Computed values

BaCaTi₂O₆ in P4/mmm, +2% [001] uniaxial strain, lateral dimensions fixed / r2SCANh / calculated band gap: 2.99 eV
ZrTiSn₂S₈, two-dimensional crystal, +1.5% in-plane biaxial strain / DFT-LDA (remark: doubtful: the gap is so narrow that the bands may be crossed or inverted) / calculated band gap: 0.13 eV
SrBr₂ in P4₂/mnm, in the CaBr₂ lattice / HSE06@PBE / calculated band gap: 5.98 eV
Co₅Ag₆Ni in P3m1 / BLYP / calculated band gap: 0.00 eV